First-principles data

a-SiO2 (4.1 OH/nm²), band of the bend of OH bonded to Si (the higher in wavenumber of 2 such; one mode per cell) at the reacting site after the step O-H* + SiMe3(OMe) → O-SiMe2(OMe)* + CH4, 1.5 nm² cell / rev-vdW-DF2 (remark: such values missed their lab check in r2SCAN+rVV10; one small patch, and a learned potential made the glass; the product may have lower forms) / harmonic vibrational frequency 1210 cm^-1